Computed values

Task: estimate the transition-state theory on optB88-vdW//r2SCAN+rVV10 result for the reaction O-H* + RuCpEt(CO)2 → O-Ru(C5H5)(CO)2* + C2H6 (RuCpEt(CO)2 = dicarbonyl(cyclopentadienyl)(ethyl)ruthenium) on amorphous SiO2 with a methylated surface, used as a model of SiOCH, having 2.8 Si-CH3 and 1.4 OH per square nanometer (A = 1.45 nm², P = 10 Pa) (remark: r2SCAN+rVV10 missed its lab check on sticking probabilities; a lower path may exist; one patch of a glass that a learned potential made; the slab may have a lower form; with estimated vibrations).
Answer: log10 of the rate constant of the reaction from the adsorbed state in s⁻¹ (250 °C) -1.1